Simulation summary

r²SCAN predicts that Pt12Ga3Sb (space group P4/mmm) has a magnetic moment of 0.00 μ_B/atom.
HSE06 predicts that KMgAlP2 (space group P3m1) has a ΔH_f of -0.72 eV atom⁻¹.
r²SCAN predicts that a (021)-oriented surface of AgZn4Pd2AuO8 (space group Pmmm) has an electron work function of 5.17 eV.
rev-vdW-DF2 predicts that double perovskite Cs2InSbCl6 has a volume per atom of 34.5 Å3/atom.
HSE06 gives Ca2HgSn (space group Fm-3m) a calculated energy gap of 0.25 eV.
r²SCAN predicts that Sc3B4O (space group P-6m2) has a bulk modulus B_0 of 190 GPa.
r2SCAN, with independent particles gives zincblende SnGe an extinction coefficient k of the film at 193 nm of 2.26 and a n_film(193 nm) of 0.71.
DD-RSH-CAM with spin-orbit coupling gives ZnGa4ON4 (space group R3m) a calculated DD-RSH-CAM minimum direct gap minus fundamental gap of 0.00 eV.
r2SCAN+U predicts that Zn2Ni11O13 (space group Immm) (remark: without scattering by spins) has a r2SCAN+U BTE mean phonon thermal conductivity at 300 K neglecting phonon-isotope scattering of 23.93 W m-1 K-1.
HSE06 gives tetragonal silicon disulfide (space group I-42d) a calculated direct band gap of 4.15 eV.
r2SCAN+rVV10 gives ScAlBr6 (space group R3) a shear modulus of 11 GPa and a Young's modulus of 27 GPa.
r2SCANh predicts that CaTi2O5 (space group Pbam) has a ΔH_f of -3.44 eV atom⁻¹.